compound  symmetry  functional  ρ0λ along c [10⁻¹⁶ Ω m²]
HfNiP  P63/mmc  GGA-PBEsol  10.22